Co2La3Ni4 (space group C2/m)
functional: DFT-r2SCAN
shortest distance between two atoms: 2.271 Å

AuCa4Pt (space group C2/c)
functional: DFT-r2SCAN
shortest distance between two atoms: 2.928 Å

CoNiW2 (space group C2/m)
functional: DFT-PBEsol
shortest distance between two atoms: 2.612 Å

O6Si2Zr (space group C2/c)
functional: DFT-HSE06
shortest distance between two atoms: 1.610 Å

Ag3Al5 (space group Cm)
functional: DFT-r2SCAN
shortest distance between two atoms: 2.719 Å

CCr2Sc2Si2 (space group C2/m)
functional: DFT-PBEsol
shortest distance between two atoms: 1.860 Å

Cd4HgTe5 (space group Cm)
functional: DFT-HSE06
shortest distance between two atoms: 2.840 Å

TaNO (space group C2/m)
functional: DFT-r2SCAN
shortest distance between two atoms: 1.913 Å

C6Nb2Ta3V (space group C2/m)
functional: DFT-r2SCAN
shortest distance between two atoms: 2.175 Å

Cd4HgSeTe4 (space group Cm)
functional: DFT-HSE06
shortest distance between two atoms: 2.663 Å

Fe7Ga3 (space group C2/m)
functional: DFT-r2SCAN
shortest distance between two atoms: 2.534 Å

Al4As4GaP (space group Cm)
functional: DFT-HSE06
shortest distance between two atoms: 2.378 Å